Calculated properties

a mean-field microkinetic model on RPBE//rev-vdW-DF2 (worse than guessing on published processes) run on thermal ALD of Mo on Mo(110) from Mo(acac)3, then chd, doses: 10 Pa for 2 s then 100 Pa for 10 s, with 5 s purges, acac: acetylacetonate, chd: 1,3-cyclohexadiene (remark: this model missed its lab check; the precursor already loosens a ligand as it lands; the model has no sink for the precursor's carbon, so any that stays limits growth; no growth of Mo, with solid C favoured; that may be false, as this functional puts deposition too far uphill) finished: net Mo atom uptake per ALD cycle at 200 °C = 0.00 atoms/nm²
r²SCAN+rVV10 run on a-TiSi2O6, one CO molecule, at one cell's lowest site, centred 3.06 Å from the nearest atom of the undisturbed glass, closest contact C to O 2.88 Å (remark: not checked against measurements; a learned potential made the glass) finished: energy of solution from the gas phase (negative if energetically favourable) = -0.33 eV, ZPE correction to the solution energy = 0.03 eV
transition-state theory on r²SCAN+rVV10 run on Si(001)-(2×1) with SB steps having rebonded edges and H passivation away from the reaction site, reaction Ge2H6(g) → Ge2H5* + H* (dissociative adsorption) at the two atoms of the upper terrace's last dimer (bare Si and bare Si), 4.73 nm² cell (remark: this method missed its lab check on barriers) finished: log10 of the rate constant in s⁻¹ from the adsorbed state at 800 °C = 11.5, log10 of the rate constant in s⁻¹ from the adsorbed state at 1000 °C = 11.6
binary-encounter-Bethe (BEB) theory on G0W0 levels//ωB97X-D3(BJ) run on gaseous CrO2(OH)(OtBu), name: (tert-butoxo)(hydroxo)dioxochromium (remark: not checked against measurements) finished: total EI cross section (12 eV) = 0.163 Å², total EI cross section (15 eV) = 1.67 Å², total EI cross section (20 eV) = 6.01 Å², total EI cross section (30 eV) = 12.6 Å², total EI cross section (50 eV) = 18.9 Å², total EI cross section (70 eV) = 20.7 Å²
r²SCAN ΔSCF on HSE06 geometries run on nitrided SiO2 on Si(110), Si atom (bonded to 3 O at 1.60 to 1.61 Å and 1 N at 1.73 Å; bonded to the added O; 0.8 Å into the amorphous SiO2 from the interface) at an N dangling bond (backed by two Si) with O in place of the N (charge 0; 0.1 Å into the amorphous SiO2 from the interface) in a stack (remark: atoms' shifts narrowly missed their lab check; one small model of the interface; the frozen core made Si's shifts 12% too large in test molecules; includes this model's interface dipole) finished: Si 2p CLS vs. the average BE inside defect-free Si = 2.91 eV
r²SCAN+rVV10 run on one Se atom on free-standing graphene with a divacancy (remark: barely checked against measurements) finished: BE at the most stable site (vs. gas-phase atom, positive if bound) = 4.92 eV
r²SCAN on r²SCAN+rVV10 geometries run on clean (10-10)-oriented AlN surface, surface Al atom (bonded to 3 N, and to Cl of the adsorbate; 0.1 Å below the adsorbate-free surface's top heavy atom) beside reacted SiHCl3 (split into Cl2HSi (on Al and N) and Cl (on Al)), coverage 1.08 per nm² (remark: other products may be lower) finished: Bader atomic charge q(Al) in the electronic ground state = 2.39 e, net Bader charge of the core-ionized aluminum atom, core-hole charge included = 2.65 e
r2SCAN run on wurtzite GaN, Si substituting for Ga adjacent to a vacant Ga site, net spin 2 μB at charge 0 and 1 μB at charge -1 (remark: the spin is unsure; such energies were too low in their lab check) finished: vertical optical emission energy, conduction band to defect, charge 0 before capture = 1.00 eV, E_abs for electron photoemission to the conduction band from q = -1 (vertical) = 1.71 eV, photon energy of vertical emission on hole capture at charge -1, if radiative = 0.65 eV, vertical optical ionization energy, hole to the valence band, initial charge state 0 = 1.36 eV